Formula  Space group  System  Functional  Remark  Result
trigonal PtLi<sub>2</sub>Br<sub>6</sub>  P-31m, No. 162  nanosheet, 1 layer  rVV10  -  E<sub>vac</sub> − E<sub>CBM</sub> 5.35 eV
cubic Al<sub>7</sub>Cu  Fm-3m, No. 225  neutral aluminum vacancy defect (next to 10 Al and 2 Cu), 64-atom cell, Al-rich  DFT-HSE06  doubtful: it includes the strain energy of another functional's geometry  E<sub>f</sub> 0.77 eV
CdHgZn8Se6Te4  C2  -  DFT-PBEsol  -  conduction-band effective mass 0.06 mₑ
LiNiH3  Pm-3m  F substituting for H, 1 in 24  BEEF-vdW  -  substitutional energy -2.54 eV